Calculated properties

With harmonic transition-state theory on r²SCAN+rVV10//rev-vdW-DF2, we obtain for the reaction CH3N(CH2)CHC(CH2)O* + O* → CH2N(CH2)CHC(CH2)O* + OH* on Cu(111) (remark: the same calculation in rev-vdW-DF2 missed its lab check on barriers) a log10 k_fwd (s⁻¹ per site, unit coverages) at 200 °C of 7.6, a log10 k_fwd (s⁻¹ per site, unit coverages) at 300 °C of 8.5, a log10 k_fwd (s⁻¹ per site, unit coverages) at 400 °C of 9.1 and a log10 of the reverse rate constant in s⁻¹ at 300 °C, per site at unit coverages of 7.7.

Calculations on interstitial hydrogen in amorphous indium gallium zinc oxide (In:Ga:Zn = 4:2:3) (-1 charge state, H–Zn and H–In bond lengths 1.70 and 1.88 Å, shortest H···O distance 2.34 Å) with r2SCAN meta-GGA (remark: a learned potential made the glass; this method's wavenumbers just missed their lab check) yield a top harmonic frequency among the H vibrations of 1347 cm^-1 and a H Bader charge of -0.42 e.

Calculations on an unsupported (110) film with a thickness of 0.75 nm, made of titanium nitride (Fm-3m, cubic) (thickness 5 ML, temperature 300 K, current direction [1-10]) with r2SCAN meta-GGA (remark: not checked against measurements) yield a Sharvin conductance per unit width with E_F shifted by -0.2 eV of 8.07 G₀/nm, a Sharvin conductance per unit width with E_F shifted by -0.1 eV of 8.05 G₀/nm, a Sharvin conductance per unit width with E_F shifted by +0.1 eV of 9.20 G₀/nm and a Sharvin conductance per unit width with E_F shifted by +0.2 eV of 8.99 G₀/nm.

Calculations on SiBr2I* → SiBrI* + Br* on the Si-terminated tetragonal MoSi2(112) surface with RPBE//rev-vdW-DF2 (remark: the saddle has no imaginary mode on a rigid slab) yield a forward barrier E_a,fwd, referenced to the adsorbed reactant of 0.35 eV.

Calculations on La migration by the interstitial mechanism in monoclinic ZrO2 (P21/c) (path: the lowest for long-range travel along one line, charge +3) with r2SCAN meta-GGA (remark: a rival form or path lies close; not checked against measurements) yield an activation volume for migration (positive when the barrier increases with pressure) of -4.8 Å3, a biaxial strain sensitivity of the activation energy for migration, (001) plane, tension positive of 169 meV/% and a change in migration barrier per unit tensile strain, uniaxial stress along [100] of 64 meV/%.

With rev-vdW-DF2, we obtain for As in place of one Si atom 3.2 Å below the Si-terminated Mo3Si(110) surface an As height above the topmost atoms of the clean surface of -3.22 angstrom, a deviation of the arsenic atom from the regular lattice position of 0.01 angstrom, a minimum As–Mo interatomic distance of 2.65 angstrom, a net Bader charge of As of -0.75 e and a maximum displacement of the host atoms of 0.04 angstrom.

With r²SCAN+rVV10, we obtain for antipolar orthorhombic Pbca ZrO2 with a calcium cation fraction of 3.12% and a compensating oxygen-vacancy concentration of 1.56% of O sites (film constrained in plane to the (001) net of the polar phase, biaxially strained by +3%, own lowest-energy orientation, alloy modeled by one Zr31CaO63 SQS) an effective coordination number of calcium of 6.0, a mean bond length around Ca of 2.343 angstrom, an effective coordination number of zirconium of 6.6, a mean bond length around Zr of 2.163 angstrom, an effective coordination number of oxygen of 3.4 and a mean bond length around O of 2.163 angstrom.

With ωB97M-V//ωB97X-D3(BJ), we obtain for the gas-phase dissociation ZnEt(NH2)⁺ → ZnEt + NH2⁺ (remark: not checked against measurements) a fragmentation energy at 0 K of 6.08 eV.